DFT results

reaction Ru(EtCp)(dmpd)* → Ru(dmpd)* + (EtCp)* on Ru(0001) precovered with 3.8 NH per nm², 1.59 nm² cell, dmpd: 2,4-dimethylpentadienyl by harmonic transition-state theory on RPBE//rev-vdW-DF2 (remark: any barrier to entering the layer is left out; the saddle is mainly another motion than the bond's breaking; may be too fast, as any rise to the separated fragments isn't counted) → log10 of the reaction probability per collision from the gas (300 °C, if the layer doesn't block it) -26.0
initially clean Si(100)-p(2×2) with buckled dimers after adsorption of 0.8 HF molecules per nm², removal of one surface atom as SiF(g), cell area 1.18 nm² by r2SCAN+rVV10 (remark: not checked against measurements; an upper bound) → removal energy (at the easiest site found, with any ligands taken from the surface) 5.99 eV
Si$_{2}$N$_{2}$O in Cmc2$_{1}$, Cl$_{\mathrm{i}}$ center, at the energy minimum of the migration path by HSE06 (remark: not checked against measurements) → relaxation volume (charge -1, Fermi level at the valence band top) 14.6 Å³, relaxation volume (charge -1, Fermi level at the conduction band bottom) 5.3 Å³
bare W(110), reaction [C5H14NSi]* + TaCl5 → Cl* + [C5H14NSi]TaCl4* at a full inhibitor layer of (dimethylamino)trimethylsilane (bound by SiMe3(NMe2) → SiC5H14N* + ½ H2; 2.0 per nm²), 1.48 nm² cell by optB88-vdW//r2SCAN+rVV10 (remark: not checked against measurements; an unconfirmed saddle; its electronic state is in doubt) → transition-state energy (relative to the separated reactants) -0.01 eV, activation barrier (from the adsorbed state) 0.82 eV